Hg3Se2SnTe2 (No. 42) by PBEsol -> density of states within about 0.2 eV of the Fermi energy 0.378 states/eV per atom
CaGe2Ru2 (No. 139) by HSE06 -> density of states within about 0.2 eV of the Fermi energy 0.224 states/eV per atom
Ba2AuCu (R3m), +1.2% uniaxial strain along [1-100] by HSEsol -> density of states within about 0.2 eV of the Fermi energy 0.504 states/eV per atom, mean magnitude of the group velocity on the Fermi surface 3.777 10⁵ m/s, ΔE vs. the undeformed cell 0.611 meV atom⁻¹, stress along the uniaxial loading direction (positive for tension) 0.449 GPa
CaLaRu2Sn2 (No. 99) by r2SCAN -> density of states within about 0.2 eV of the Fermi energy 0.571 states/eV per atom
Cd4SnSe5 (I4/mmm), +2% uniaxial strain along [110] by LDA -> density of states within about 0.2 eV of the Fermi energy 0.189 states/eV per atom, ΔE vs. the undeformed cell 2.642 meV atom⁻¹, stress along the uniaxial loading direction (positive for tension) 1.905 GPa
SnTaV2 (No. 63), at the lattice parameters of Ti2TaSn by HISS -> density of states within about 0.2 eV of the Fermi energy 0.572 states/eV per atom
PdRh2Zn (I-4m2) by SCAN+rVV10 -> density of states within about 0.2 eV of the Fermi energy 0.894 states/eV per atom, mean magnitude of the group velocity on the Fermi surface 2.419 10⁵ m/s
Au3HgMg2Y2 (No. 107) by vdW-DF -> density of states within about 0.2 eV of the Fermi energy 0.549 states/eV per atom
V2Ru (P4/mmm) by r2SCAN -> density of states within about 0.2 eV of the Fermi energy 0.833 states/eV per atom
PtRhCu6 (P4/mmm) by WC -> density of states within about 0.2 eV of the Fermi energy 0.695 states/eV per atom
Au5Mn (No. 65) by vdW-DF-C09 -> density of states within about 0.2 eV of the Fermi energy 0.383 states/eV per atom, spin polarization ratio near the Fermi energy -24.18 %, maximum local spin moment 4.084 Bohr magnetons
Zr3Nb3SiAs2 (P-62m) by PBEsol+SOC -> density of states within about 0.2 eV of the Fermi energy 1.182 states/eV per atom
IrTi5 (No. 123) by HSE06 -> density of states within about 0.2 eV of the Fermi energy 0.719 states/eV per atom, G_VRH 79.42 GPa, VRH Young's modulus 201.9 GPa, elastic modulus C11 300.5 GPa, elastic modulus C12 68.76 GPa, elastic modulus C13 117.7 GPa
CuIn (No. 12) by OFR2 -> density of states within about 0.2 eV of the Fermi energy 0.246 states/eV per atom, mean magnitude of the group velocity on the Fermi surface 11.11 10⁵ m/s
HfSi6Ti2 (No. 21) by MS2 -> density of states within about 0.2 eV of the Fermi energy 0.388 states/eV per atom
In2La3 (No. 71), -1.2% (010) biaxial strain by WC -> density of states within about 0.2 eV of the Fermi energy 0.938 states/eV per atom
Ge2LaY (No. 38) by r2SCAN -> density of states within about 0.2 eV of the Fermi energy 0.623 states/eV per atom, mean magnitude of the group velocity on the Fermi surface 3.700 10⁵ m/s, direction-averaged Drude plasma frequency 3.222 eV, direction-averaged ρλ 20.70 10⁻¹⁶ Ω m²
Ni2Cu2Al (I4/mmm) by r2SCAN -> density of states within about 0.2 eV of the Fermi energy 0.411 states/eV per atom
CuLaY4 (No. 123) by LDA -> density of states within about 0.2 eV of the Fermi energy 1.532 states/eV per atom
SrPt2In2 (I4/mmm) by r²SCAN+rVV10 -> density of states within about 0.2 eV of the Fermi energy 0.478 states/eV per atom
In2Te (No. 63) by HISS+SOC -> density of states within about 0.2 eV of the Fermi energy 0.280 states/eV per atom
C5VW4 (No. 187) by r²SCAN-L -> density of states within about 0.2 eV of the Fermi energy 0.328 states/eV per atom
AlIrZn2 (No. 119) by HSE06 -> density of states within about 0.2 eV of the Fermi energy 0.243 states/eV per atom, mean magnitude of the group velocity on the Fermi surface 7.387 10⁵ m/s
CuGe2PdSc (No. 119) by PBEsol -> density of states within about 0.2 eV of the Fermi energy 0.360 states/eV per atom